{"compound": "Hf0.5Zr0.5O2 (Pca2₁) doped with Ce at 12.5% of the cation sublattice", "system": "epitaxially strained to the (001) plane of the polar phase at 0% biaxial strain, in its own lowest-energy orientation, single Hf14Zr14Ce4O64 SQS", "method": "r²SCAN+rVV10", "mean Bader net atomic charge on cerium [e]": 2.41, "mean Bader net atomic charge on hafnium [e]": 2.73, "mean Bader net atomic charge on zirconium [e]": 2.69, "mean Bader net atomic charge on oxygen [e]": -1.34}